Compound, Case, Functional, Remark, Activation energy [eV], E(TS) − E(adsorbed products) [eV], Overall energy barrier including desorption (largest rise from any state to a subsequent one) [eV]
a-SiO2 at a surface coverage of 4.1 OH/nm², "reaction O-H* + O-Sn(OMe)3* → (O)2Sn(OMe)2* + MeOH (later ligand exchange; following O-H* + Sn(OMe)4 → O-Sn(OMe)3* + MeOH; the grafted Sn is bonded to one O and one OH of the surface), A_cell = 1.45 nm²", HSE06-D3(BJ)//r2SCAN+rVV10, r2SCAN+rVV10 missed its lab check on barriers; one patch of a glass that a learned potential made, 0.60, 0.64, 0.75